When trigonal Nb3Fe8Al [No. 156] is calculated with r2SCAN meta-GGA, the magnetic moment is 1.35 μB per atom. We ran r2SCAN meta-GGA on tetragonal ZrMn3Pd12 [No. 123] and found that its magnetic moment is 0.00 μB per atom. We ran r2SCAN+rVV10 on trigonal ordered CsCeSe1.5S0.5 [No. 156] and found that its magnetic moment is 0.00 μB per atom. When VMoO5 [Cm] is calculated with r2SCAN+U, the magnetic moment is 0.00 μB per atom.